First-principles data

Crystal, Symmetry, System, Method, Remark, Defect formation energy [eV]
Ru5Rh, "P-6m2, hexagonal", "V_{Ru} (q = 0) center (site 1 of 3), 54-atom simulation cell, Rh-rich chemical potentials", SevenNet-0 (machine-learned potential), -, 1.6
KPO2H2, "C2/c, monoclinic", "V_{O} (q = 0) center, 24-site supercell, all Δμ = 0 relative to the elemental phases", BLYP, doubtful: it includes the strain energy of another functional's geometry, 3.9
CuIn2Se3Cl, P1, "neutral In vacancy (site 2 of 2), 35-atom cell, from the pure elements", r²SCAN, -, 2.7
Ta2Nb2As5P3, "Cm, monoclinic", "As_{Ta} (q = 0) center (next to 4 As, 1 Nb, 4 P and 2 Ta), 36-site supercell, all Δμ = 0 relative to the elemental phases", r²SCAN, -, 4.6
Y3Ni8Ag, Cm, "neutral Ni vacancy (site 3 of 4), 36-atom cell, from the pure elements", r²SCAN+rVV10, -, 1.9
MnCo5Al4, "P4/mmm, tetragonal", "V_{Al} (q = 0) center (site 1 of 2), 40-site supercell, all Δμ = 0 relative to the elemental phases", vdW-DF2, doubtful: it includes the strain energy of another functional's geometry, 2.6
In7PAs4Sb2, "P1, triclinic", "P_{As} (q = 0) center (site 3 of 4), 28-site supercell, all Δμ = 0 relative to the elemental phases", r²SCAN, -, 0.1
IrRhZnSi, "F-43m, cubic", "Si_{Ir} (q = 0) center, 64-site supercell, all Δμ = 0 relative to the elemental phases", AM05, doubtful: it includes the strain energy of another functional's geometry, 2.2
Cd7HgS7Se, R3m, "neutral Se-on-S antisite (site 6 of 7), 48-atom cell, from the pure elements", r²SCAN, -, 0.2
Ba3PbSn2O9, "P-3m1, trigonal", "V_{Ba} (q = 0) center (site 2 of 2), 30-site supercell, all Δμ = 0 relative to the elemental phases", r²SCAN, -, 10.3
TaRuSi, "Pnma, orthorhombic", "Ru_{Ta} (q = 0) center, 24-site supercell, all Δμ = 0 relative to the elemental phases", PET-OMAD-S (machine-learned potential), -, 0.9
NbPdGe, P-62m, "neutral Nb-on-Pd antisite, 27-atom cell, from the pure elements", PBEsol, -, 0.1
Mg2RhIn3, Pmma, "neutral O interstitial, 24-atom cell, from the pure elements", HSE06, doubtful: it includes the strain energy of another functional's geometry, -1.2
RuPtNi2Si8, P-1, "neutral Ni-on-Si antisite (next to 3 Ni, 1 Ru and 6 Si), 36-atom cell, from the pure elements", HSE06, doubtful: it includes the strain energy of another functional's geometry, 0.0
La2CuZn4Al3, "P-4m2, tetragonal", "La_{Zn} (q = 0) center (site 3 of 3), 30-site supercell, all Δμ = 0 relative to the elemental phases", LDA, doubtful: it includes the strain energy of another functional's geometry, 0.9
Ba5RhAu2, "Pbam, orthorhombic", "V_{Rh} (q = 0) center, 32-site supercell, all Δμ = 0 relative to the elemental phases", HSE06, doubtful: it includes the strain energy of another functional's geometry, 1.1
Sr5Bi3O, "Fmmm, orthorhombic", "Sr_{Bi} (q = 0) center (site 1 of 3), 36-site supercell, all Δμ = 0 relative to the elemental phases", PET-OMat-S (machine-learned potential), -, 3.1
CaMgCu2P2, "P-3m1, trigonal", "Ca_{i} (q = 0) center, 24-site supercell, all Δμ = 0 relative to the elemental phases", r²SCAN, -, 2.4
La2IrAu3Al4, "P-4m2, tetragonal", "Al_{Au} (q = 0) center (5-fold site), 30-site supercell, all Δμ = 0 relative to the elemental phases", optB88-vdW, doubtful: it includes the strain energy of another functional's geometry, 1.0
ZrIr2Pt, "P4/mmm, tetragonal", "V_{Pt} (q = 0) center, 32-site supercell, all Δμ = 0 relative to the elemental phases", PET-OMAD-S (machine-learned potential), -, 3.1
GaAlBN3, "P21, monoclinic", "V_{Al} (q = 0) center, 36-site supercell, all Δμ = 0 relative to the elemental phases", PBEsol, doubtful: the cell isn't fully relaxed, 8.0
PdAuAgIn, "P42/mmc, tetragonal", "Au_{In} (q = 0) center, 32-site supercell, all Δμ = 0 relative to the elemental phases", PBEsol, -, 0.5
CeTe2, "P4/nmm, tetragonal", "V_{Te} (q = 0) center (8-fold site), 24-atom simulation cell, Ce-rich chemical potentials", PBEsol, -, -1.4
Pb7F12Cl2, "P-6, hexagonal", "V_{F} (q = 0) center (1-fold site), 42-site supercell, all Δμ = 0 relative to the elemental phases", r²SCAN+rVV10, -, 5.4
MgCdZnO3, C2/m, "neutral Zn-on-Cd antisite, 36-atom cell, from the pure elements", vdW-DF3-opt1, doubtful: it includes the strain energy of another functional's geometry, -0.7
Ti3Nb2CN4, "I4mm, tetragonal", "V_{N} (q = 0) center (site 2 of 4), 50-site supercell, all Δμ = 0 relative to the elemental phases", MACE-MPA-0 (machine-learned potential), -, 2.6
MoSTe, "P-6m2, hexagonal", "V_{S} (q = 0) center, 54-site supercell, all Δμ = 0 relative to the elemental phases", rVV10, -, 3.5
ZrNbW4, F-43m, "neutral Nb-on-W antisite, 24-atom cell, from the pure elements", PBEsol, -, 0.0
Ge2Si, "C2221, orthorhombic", "Ge_{i} (q = 0) center, 24-atom simulation cell, Ge-rich chemical potentials", HSE06, doubtful: it includes the strain energy of another functional's geometry, 2.8
Cd5ZnSe4Te2, "Cm, monoclinic", "V_{Se} (q = 0) center (site 1 of 4), 36-site supercell, all Δμ = 0 relative to the elemental phases", PBEsol, -, 2.7
SrAu3Sn3, "Pmmn, orthorhombic", "V_{Au} (q = 0) center (7-fold site), 28-site supercell, all Δμ = 0 relative to the elemental phases", HSE06, doubtful: it includes the strain energy of another functional's geometry, 0.9
La3IrPd2Sn3, "P-62m, hexagonal", "La_{i} (q = 0) center, 27-site supercell, all Δμ = 0 relative to the elemental phases", PBEsol, doubtful: the cell's symmetry or starting geometry may have kept it from a lower structure, 5.1